DFT results

formula	space group	method	result
Ga1 Mg2 Pd1	P2_1/m	r2SCAN	reflectivity at 450 nm 61 %; reflectivity at 550 nm 68 %; reflectivity at 633 nm 70 %; reflectivity at 650 nm 72 %
Li2 Se3 Ti1	C2/m	r2SCAN shifted to the HSE06 gap	calculated absorption edge offset above Eg 0.29 eV; lowest photon energy with direct absorption coefficient α_dir ≥ 10 μm⁻¹ 1.57 eV; α at 589 nm (direct transitions only) 28 per μm; η_max of an ideal 0.5 μm thick solar cell (direct transitions only) 24.7 %
La1 O1 Se2 Ti1	C2/m	r2SCAN	elastic tensor component C46 2.7 GPa
LaNiPdSnSb	P4/nmm	r2SCAN	absorption cross section per unit volume of a small sphere in water from 400 to 700 nm 18 μm²/μm³; absorption cross section per unit volume of a small sphere in water from 700 to 1350 nm 8.7 μm²/μm³
Co1 Ir1 Ni1	C2/m	r2SCAN	magnetisation μ0M 1.13 T; Fermi-level spin polarization -51 %
Ru2 Zn1 Zr3	P4/mmm	r2SCAN	unscreened plasma frequency 2.89 eV; rms Fermi velocity ⟨v_F²⟩^(1/2) 5.06 ×10⁵ m/s; bulk resistivity × electron mean free path 33.2 ×10⁻¹⁶ Ω m²; lowest free-carrier plasma energy 2.45 eV; maximum Drude plasma frequency 3.08 eV; figure of merit ρλ along the optimal transport axis 31.5 ×10⁻¹⁶ Ω m²
YZn17Al	R3m	r2SCAN	calculated E_gap 0.0 eV
Ti3 Zn5	Cmmm	r2SCAN	largest magnetic moment from the spin density integrated over an atomic sphere 0.82 Bohr magnetons